Computed values

[HSE06+D3(BJ)] As4SeS3Cl4 (Cm) (remark: doubtful: the cell and its end members may not have kept one structure): formation energy referenced to the P21/m phases of AsSCl and AsSeCl = -12.22 meV per atom